DFT results

* W3MoCu2Al10 (space group P4/mmm): SOGGA electronic density of states near the Fermi level (within about 0.4 eV) 0.183 states/eV per atom
* Y2ZnIn, thin (110)-oriented layer, approx. thickness 8 Å, Cd instead of the outermost In: DFT (LDA) WF 3.88 eV
* Hf2ZrNi4As4 (space group I-42m): hybrid DFT (HSE06) volume 17.1 Å³/atom
* Ca2Ir2GaSi (space group P4mm), Y_Ca defect (8-fold site), substituted fraction x = 1/8: rev-vdW-DF2 electronic density of states near the Fermi level (within about 0.4 eV) 0.437 states/eV per atom
* TaMo3Ge4Si4 (space group Pm), As_Si defect (next to 3 Ge, 3 Mo, 2 Si and 2 Ta), substituted fraction x = 1/8: BLYP electronic density of states near the Fermi level (within about 0.4 eV) 0.183 states/eV per atom
* AgMnSe2 (space group R3m), (11-20) surface, 7.3 Å thick film: DFT (r2SCAN) (remark: not the ground state) surface energy γ 0.37 J m⁻²
* VPt8, thin (110)-oriented layer, film thickness ~12 Å: hybrid DFT (HSE06) WF 5.42 eV
* V3S4 (space group P6_3/m), Cl_S defect (4-fold site), substituted fraction x = 1/16: hybrid DFT (HSE06) substitution energy 0.08 eV